DFT results

Calculations on the (112̄0) face of rhombohedral K₂Na₂HgAs₂ [R3̄m, rhombohedral] (film thickness 10.6 Å) with TM yield an electron affinity of 2.6 eV.
Calculations on the point defect Nb_W[0] in trigonal Ta₂NbWC₂ [P3m1, trigonal] (24-atom simulation cell) with DFT-HSE06 yield a density of states within about 0.4 eV of the Fermi level of 0.271 states/eV per atom.